Calculated properties

r2SCAN predicts that orthorhombic Ca2Pt2Si (space group #43) has a Pt 5d electron count per atom (filled states) of 9.2, a DOS-weighted average of E − E_F over occupied Pt 5d states of -3.84 eV, a Si 3p electron count per atom (filled states) of 3.4 and a DOS-weighted average of E − E_F over occupied Si 3p states of -3.63 eV. r2SCAN predicts that trigonal TiTa3Cr8 (space group #156) has an absorptive part of the interband relative permittivity at 3 eV of 24 and an absorptive part of the interband relative permittivity at 5 eV of 13. r2SCAN predicts that tetragonal SrCa2AuN (space group #123) has an absorptive part of the interband relative permittivity at 3 eV of 4.8 and an absorptive part of the interband relative permittivity at 5 eV of 5.5. HSE06 predicts that rhombohedral CaBiIn2O6 (space group #146) has a theoretical minimum direct band gap of 1.22 eV and a bandgap calculated with spin–orbit coupling (SOC) of 0.81 eV.